First-principles data

CaOs$_{2}$As$_{2}$ [#139] by PET-OMat-S (machine-learned potential) => C$_{44}$ 37.77 GPa, VRH Poisson's ratio 0.257, polycrystalline longitudinal sound velocity 3.781 km/s, transverse elastic wave velocity in the polycrystal 2.164 km/s, Debye temperature Θ$_{D}$ from the average sound velocity 269.4 K
ZnPtPd2 [P4/mmm] by PET-OMAD-S (machine-learned potential) => C$_{44}$ 92.62 GPa, VRH Poisson's ratio 0.372, polycrystalline longitudinal sound velocity 4.312 km/s, transverse elastic wave velocity in the polycrystal 1.947 km/s, Debye temperature Θ$_{D}$ from the average sound velocity 269.6 K
HfTi$_{3}$C$_{2}$As$_{2}$ [#156] by MACE-MPA-0 (machine-learned potential) => C$_{44}$ 117.4 GPa, VRH Poisson's ratio 0.269, polycrystalline longitudinal sound velocity 6.278 km/s, transverse elastic wave velocity in the polycrystal 3.529 km/s, Debye temperature Θ$_{D}$ from the average sound velocity 486.3 K
In$_{3}$Al$_{2}$P$_{4}$Sb [#160] by PET-MAD-S 1.6 (machine-learned potential) => C$_{44}$ 28.23 GPa, VRH Poisson's ratio 0.295, H$_{V}$ (empirical estimate) 4.612 GPa, polycrystalline longitudinal sound velocity 4.970 km/s, transverse elastic wave velocity in the polycrystal 2.678 km/s, Debye temperature Θ$_{D}$ from the average sound velocity 303.9 K
MgRh2Si [Fm-3m] by PBEsol => C$_{44}$ 84.99 GPa, VRH Poisson's ratio 0.327, polycrystalline longitudinal sound velocity 6.120 km/s, transverse elastic wave velocity in the polycrystal 3.103 km/s, Debye temperature Θ$_{D}$ from the average sound velocity 439.3 K
Ti$_{3}$Co$_{4}$Zn [#166] by MACE-MPA-0 (machine-learned potential) => C$_{44}$ 54.78 GPa, VRH Poisson's ratio 0.338, polycrystalline longitudinal sound velocity 5.993 km/s, transverse elastic wave velocity in the polycrystal 2.965 km/s, Debye temperature Θ$_{D}$ from the average sound velocity 424.0 K
ZnTl$_{2}$Se$_{4}$ [#111] by PET-OMAD-S (machine-learned potential) => C$_{44}$ 26.07 GPa, VRH Poisson's ratio 0.283, polycrystalline longitudinal sound velocity 2.856 km/s, transverse elastic wave velocity in the polycrystal 1.570 km/s, Debye temperature Θ$_{D}$ from the average sound velocity 172.5 K
VPd [#123] by PET-OMat-S (machine-learned potential) => C$_{44}$ 113.7 GPa, VRH Poisson's ratio 0.283, polycrystalline longitudinal sound velocity 5.770 km/s, transverse elastic wave velocity in the polycrystal 3.173 km/s, Debye temperature Θ$_{D}$ from the average sound velocity 435.1 K
Mo$_{3}$Rh$_{2}$Pt [#123] by SevenNet-0 (machine-learned potential) => C$_{44}$ 86.52 GPa, VRH Poisson's ratio 0.409, polycrystalline longitudinal sound velocity 5.327 km/s, transverse elastic wave velocity in the polycrystal 2.095 km/s, Debye temperature Θ$_{D}$ from the average sound velocity 286.1 K
CsSnP [#160] by MACE-MPA-0 (machine-learned potential) => C$_{44}$ 15.83 GPa, VRH Poisson's ratio 0.243, polycrystalline longitudinal sound velocity 3.263 km/s, transverse elastic wave velocity in the polycrystal 1.902 km/s, Debye temperature Θ$_{D}$ from the average sound velocity 194.8 K
TaW$_{3}$ [#129] by SevenNet-0 (machine-learned potential) => C$_{44}$ 19.14 GPa, VRH Poisson's ratio 0.444, polycrystalline longitudinal sound velocity 4.040 km/s, transverse elastic wave velocity in the polycrystal 1.278 km/s, Debye temperature Θ$_{D}$ from the average sound velocity 169.8 K
LuInSe$_{2}$ [#160] by PET-OMat-S (machine-learned potential) => C$_{44}$ 15.41 GPa, VRH Poisson's ratio 0.285, polycrystalline longitudinal sound velocity 3.076 km/s, transverse elastic wave velocity in the polycrystal 1.687 km/s, Debye temperature Θ$_{D}$ from the average sound velocity 184.4 K
Ag$_{2}$B [#194] by PET-OMat-S (machine-learned potential) => C$_{44}$ 47.49 GPa, VRH Poisson's ratio 0.337, polycrystalline longitudinal sound velocity 4.101 km/s, transverse elastic wave velocity in the polycrystal 2.034 km/s, Debye temperature Θ$_{D}$ from the average sound velocity 279.1 K
RbKSe [P4/nmm] by PET-OMat-S (machine-learned potential) => C$_{44}$ 5.36 GPa, VRH Poisson's ratio 0.302, polycrystalline longitudinal sound velocity 2.773 km/s, transverse elastic wave velocity in the polycrystal 1.476 km/s, Debye temperature Θ$_{D}$ from the average sound velocity 145.1 K
RbK3Se2 [P-4m2] by PET-OMAD-S (machine-learned potential) => C$_{44}$ 5.88 GPa, VRH Poisson's ratio 0.327, polycrystalline longitudinal sound velocity 3.130 km/s, transverse elastic wave velocity in the polycrystal 1.588 km/s, Debye temperature Θ$_{D}$ from the average sound velocity 157.6 K
WTi$_{5}$C$_{3}$N$_{3}$ [#99] by PET-MAD-S 1.6 (machine-learned potential) => C$_{44}$ 121.7 GPa, VRH Poisson's ratio 0.257, polycrystalline longitudinal sound velocity 8.317 km/s, transverse elastic wave velocity in the polycrystal 4.756 km/s, Debye temperature Θ$_{D}$ from the average sound velocity 732.5 K
FeRhSi$_{2}$ [#123] by MACE-MPA-0 (machine-learned potential) => C$_{44}$ 64.11 GPa, VRH Poisson's ratio 0.382, polycrystalline longitudinal sound velocity 7.000 km/s, transverse elastic wave velocity in the polycrystal 3.056 km/s, Debye temperature Θ$_{D}$ from the average sound velocity 452.4 K
MgIn$_{2}$Te$_{4}$ (magnesium indium telluride) [#111] by PET-OMat-S (machine-learned potential) => C$_{44}$ 14.91 GPa, VRH Poisson's ratio 0.279, polycrystalline longitudinal sound velocity 2.726 km/s, transverse elastic wave velocity in the polycrystal 1.510 km/s, Debye temperature Θ$_{D}$ from the average sound velocity 150.5 K
TaTi3Sb2P2 [P3m1] by PET-OMat-S (machine-learned potential) => C$_{44}$ 103.8 GPa, VRH Poisson's ratio 0.264, polycrystalline longitudinal sound velocity 5.404 km/s, transverse elastic wave velocity in the polycrystal 3.062 km/s, Debye temperature Θ$_{D}$ from the average sound velocity 384.5 K
Mg$_{2}$Zn$_{3}$Se$_{4}$Te [#160] by SevenNet-l3i5 (machine-learned potential) => C$_{44}$ 14.80 GPa, VRH Poisson's ratio 0.331, polycrystalline longitudinal sound velocity 4.014 km/s, transverse elastic wave velocity in the polycrystal 2.016 km/s, Debye temperature Θ$_{D}$ from the average sound velocity 226.6 K
Ba$_{4}$AsP [#123] by MACE-MPA-0 (machine-learned potential) => C$_{44}$ 4.82 GPa, VRH Poisson's ratio 0.360, polycrystalline longitudinal sound velocity 2.922 km/s, transverse elastic wave velocity in the polycrystal 1.368 km/s, Debye temperature Θ$_{D}$ from the average sound velocity 134.8 K
Ga$_{7}$P$_{2}$AsSb$_{4}$ [#160] by PBEsol => C$_{44}$ 31.80 GPa, VRH Poisson's ratio 0.259, H$_{V}$ (empirical estimate) 5.171 GPa, polycrystalline longitudinal sound velocity 4.489 km/s, transverse elastic wave velocity in the polycrystal 2.559 km/s, Debye temperature Θ$_{D}$ from the average sound velocity 288.7 K
Mg$_{2}$Pd$_{3}$Zn [#123] by SevenNet-0 (machine-learned potential) (remark: doubtful: it relaxed to a cell whose proportions differ from the given one's by over 8%) => C$_{44}$ 42.88 GPa, VRH Poisson's ratio 0.407, polycrystalline longitudinal sound velocity 4.254 km/s, transverse elastic wave velocity in the polycrystal 1.685 km/s, Debye temperature Θ$_{D}$ from the average sound velocity 227.4 K
Pt5SiP [P4/mmm] by MACE-MPA-0 (machine-learned potential) => C$_{44}$ 38.38 GPa, VRH Poisson's ratio 0.403
NiGaAl [#216] by HSE06 => C$_{44}$ 49.86 GPa, VRH Poisson's ratio 0.323, polycrystalline longitudinal sound velocity 5.657 km/s, transverse elastic wave velocity in the polycrystal 2.894 km/s, Debye temperature Θ$_{D}$ from the average sound velocity 392.3 K
Ti2HfC [P63/mmc] by PET-OMAD-S (machine-learned potential) => C$_{44}$ 37.06 GPa, VRH Poisson's ratio 0.292, polycrystalline longitudinal sound velocity 5.015 km/s, transverse elastic wave velocity in the polycrystal 2.720 km/s, Debye temperature Θ$_{D}$ from the average sound velocity 366.3 K
Ga$_{6}$NP$_{4}$As [#156] by PBEsol => C$_{44}$ 44.88 GPa, VRH Poisson's ratio 0.273, H$_{V}$ (empirical estimate) 7.055 GPa, polycrystalline longitudinal sound velocity 5.708 km/s, transverse elastic wave velocity in the polycrystal 3.191 km/s, Debye temperature Θ$_{D}$ from the average sound velocity 396.1 K
InGa$_{4}$As$_{5}$ [#119] by PET-OMat-S (machine-learned potential) => C$_{44}$ 42.47 GPa, VRH Poisson's ratio 0.253, H$_{V}$ (empirical estimate) 4.989 GPa, polycrystalline longitudinal sound velocity 4.419 km/s, transverse elastic wave velocity in the polycrystal 2.542 km/s, Debye temperature Θ$_{D}$ from the average sound velocity 287.6 K
Al$_{4}$P$_{2}$AsSb [#82] by PET-OMAD-S (machine-learned potential) => C$_{44}$ 49.38 GPa, VRH Poisson's ratio 0.271, H$_{V}$ (empirical estimate) 5.656 GPa, polycrystalline longitudinal sound velocity 5.999 km/s, transverse elastic wave velocity in the polycrystal 3.360 km/s, Debye temperature Θ$_{D}$ from the average sound velocity 391.9 K
B$_{3}$PAsSb [#156] by PET-MAD-S 1.6 (machine-learned potential) => C$_{44}$ 98.90 GPa, VRH Poisson's ratio 0.175, H$_{V}$ (empirical estimate) 16.73 GPa, polycrystalline longitudinal sound velocity 7.511 km/s, transverse elastic wave velocity in the polycrystal 4.712 km/s, Debye temperature Θ$_{D}$ from the average sound velocity 634.6 K
MoCo$_{8}$ [#139] by PET-OMat-S (machine-learned potential) => C$_{44}$ 141.5 GPa, VRH Poisson's ratio 0.270, polycrystalline longitudinal sound velocity 5.709 km/s, transverse elastic wave velocity in the polycrystal 3.205 km/s, Debye temperature Θ$_{D}$ from the average sound velocity 474.4 K
Li$_{2}$Cd$_{2}$PAs [#160] by SevenNet-l3i5 (machine-learned potential) => C$_{44}$ 23.32 GPa, VRH Poisson's ratio 0.290, polycrystalline longitudinal sound velocity 4.220 km/s, transverse elastic wave velocity in the polycrystal 2.296 km/s, Debye temperature Θ$_{D}$ from the average sound velocity 279.4 K